Calculated properties

With DFT (LDA), we obtain for the (11-20) surface of CdSnAs2 (R-3m) (6.0 Å film) a surface energy of 0.80 J/m2.

With Tersoff (force field), we obtain for the (100) facet of cristobalite SiO$_2$ (P4$_1$2$_1$2, tetragonal) (7.6 Å slab) a surface energy of 1.28 J/m2. Experiment gives SiO2 (phase not stated) a mean surface energy of 0.2577 J/m² (powder, filler surface in air, sum of dispersion and polar components, gravimetric wetting measurement).

Calculations on the (110) facet of NbFeSb half-Heusler (10.5 Å slab) with DFT-PBE (remark: doubtful) yield a surface energy of 1.94 J/m2.

With DFT-PBE, we obtain for the (0001) facet of rhombohedral Ni$_2$O$_3$ (R$\bar{3}$c, rhombohedral) (6.6 Å slab) a surface energy of 0.80 J/m2.